First-principles data

We ran SCAN+rVV10 on monoclinic C22I14 in C2/m, No. 12 (remark: doubtful: it includes the strain energy of another functional's geometry) and found that its enthalpy of formation is 0.38 eV/atom.
We ran SCAN on Ga4Al3PAs6 in R3m (remark: doubtful: it includes the strain energy of another functional's geometry) and found that its enthalpy of formation is -0.49 eV/atom.
We ran DFT (PBEsol) on monoclinic CoNi2PdGe4 in Pm, No. 6 and found that its enthalpy of formation is -0.39 eV/atom.
We ran HSE06 hybrid DFT on Ba3SrFe2O9 in P-3m1 (remark: doubtful: it includes the strain energy of another functional's geometry) and found that its enthalpy of formation is -2.01 eV/atom.
Experiment gives SnSe2 (P-3m1) a formation enthalpy of -124.7 kJ/mol (298 K). When CdI2-type stannic selenide is calculated with HSE06+D3(BJ), the enthalpy of formation is -0.45 eV/atom.
When rhombohedral In4Sn3 in R-3m, No. 166 is calculated with PET-OMat-S (machine-learned potential) (remark: doubtful: it relaxed to a cell whose proportions differ from the given one's by over 8%), the enthalpy of formation is 0.04 eV/atom.
When monoclinic C10H8N2Te2 in P2_1/c, No. 14 is calculated with MS0 (remark: doubtful: it includes the strain energy of another functional's geometry), the enthalpy of formation is 0.06 eV/atom.
In the lab, HgCN2 (phase not stated) shows a formation enthalpy of 276 kJ/mol (298 K). When HgCN2 in P21/c is calculated with rev-vdW-DF2, the enthalpy of formation is 0.44 eV/atom.
We ran AM05 on PdAu4 in Immm (remark: doubtful: it includes the strain energy of another functional's geometry) and found that its enthalpy of formation is -0.05 eV/atom.
When rhombohedral Zn2HfSiO6 in R3, No. 146 is calculated with r2SCAN meta-GGA, the enthalpy of formation is -2.60 eV/atom.
We ran DFT (PBEsol) on orthorhombic Sc8AsP5Te2 in Immm, No. 71 and found that its enthalpy of formation is -1.45 eV/atom.
When tetragonal CsNbO3 (cesium metaniobate) in P4mm, No. 99 is calculated with r2SCAN meta-GGA, the enthalpy of formation is -2.73 eV/atom.